Calculated properties

AlB$_{2}$N$_{3}$ (Cmc2$_{1}$) by r2SCAN → calculated minimum direct energy gap 4.871 eV
ordered SnS$_{1.5}$Se$_{0.5}$ (P3m1), (0001)-plane biaxial strain: +1% by PBE+D3(BJ) → calculated minimum direct energy gap 1.179 eV
KLi$_{4}$NbO$_{5}$ (P-1), (001)-plane biaxial strain: +3% by HSE06@PBE → calculated minimum direct energy gap 5.982 eV
karrooite (MgTi$_{2}$O$_{5}$), (001)-plane biaxial strain: +1% by PBE → calculated minimum direct energy gap 2.743 eV [measured: unstrained MgTi2O5 (pseudobrookite, Cmcm): band gap 3.4 eV]